hexagonal Sn5AlMn6Zr (space group P-6m2, No. 187) / DFT (r2SCAN) / formation energy -0.17 eV per atom
rhombohedral W3MoBa6O18 (space group R3, No. 146) / hybrid DFT (HSE06) / formation energy -2.70 eV per atom
monoclinic Bi4SeTe5 (space group C2/m, No. 12) / DFT (PBEsol) / formation energy -0.15 eV per atom
orthorhombic BeCsF3 (space group P212121, No. 19) / DFT (r2SCAN) (remark: doubtful: it includes the strain energy of another functional's geometry) / formation energy -3.35 eV per atom
tetragonal W11NbTa4 (space group P-4m2, No. 115) / DFT (r2SCAN) / formation energy -0.09 eV per atom
Ti2VC (space group P63/mmc) / hybrid DFT (HSE06) (remark: doubtful: it includes the strain energy of another functional's geometry) / formation energy -0.38 eV per atom
monoclinic Sn4AgMgBa4 (space group Cm, No. 8) / OFR2 (remark: doubtful: it includes the strain energy of another functional's geometry) / formation energy -0.65 eV per atom
1T-PdSe2 / r2SCAN+rVV10 (remark: doubtful: it includes the strain energy of another functional's geometry) / formation energy -0.33 eV per atom
BiSbGa2O6 (space group Cm) / rSCAN (remark: doubtful: it includes the strain energy of another functional's geometry) / formation energy -1.66 eV per atom
NaCl-type LiI / PET-MAD-S 1.6 (machine-learned potential) / formation energy -1.51 eV per atom [observed: formation enthalpy -64.6 kcal/mol, or -1.4 eV/atom (NaCl type, 298 K)]
orthorhombic Sn3Pt2IrRu3Ti3 (space group Imm2, No. 44) / MACE-MPA-0 (machine-learned potential) / formation energy -0.56 eV per atom
triclinic Ag2BaSiSTe3 (space group P1, No. 1) / DFT (r2SCAN) / formation energy -0.73 eV per atom
Cd2SnSe3S (space group P1) / DFT (PBEsol) / formation energy -0.46 eV per atom
monoclinic In2Zn5TeSe7 (space group Cm, No. 8) / DFT (PBEsol) / formation energy -0.57 eV per atom
orthorhombic In4S2SeTe3 (space group Imm2, No. 44) / SOGGA (remark: doubtful: it includes the strain energy of another functional's geometry) / formation energy -0.21 eV per atom
Ca8Zn6CdIn (space group Cmmm) / WC (remark: doubtful: it includes the strain energy of another functional's geometry) / formation energy -0.20 eV per atom
TaGeSb (space group P4/nmm) / DFT-LDA (remark: doubtful: it includes the strain energy of another functional's geometry) / formation energy -0.26 eV per atom
AuSn4Sb2 (space group C2/m) / vdW-DF (remark: doubtful: it includes the strain energy of another functional's geometry) / formation energy 0.14 eV per atom
orthorhombic RuTiSr4O8 (space group Cmmm, No. 65) / DFT (r2SCAN) / formation energy -2.90 eV per atom
Cd4Zn4Te3S5 (space group Cm) / PBEsol+D3(BJ) (remark: doubtful: it includes the strain energy of another functional's geometry) / formation energy -0.49 eV per atom
tetragonal NiMgP (space group P4/nmm, No. 129) / DFT (r2SCAN) / formation energy -0.64 eV per atom
tetragonal PbSr4Se5 (space group I4/m, No. 87) / SevenNet-l3i5 (machine-learned potential) / formation energy -1.77 eV per atom
cubic Sn3Fe13 (space group Pm-3m, No. 221) / DFT (PBEsol) / formation energy 0.03 eV per atom
hexagonal CrMo2WN4 (space group P-6m2, No. 187) / PET-OMat-S (machine-learned potential) / formation energy -0.47 eV per atom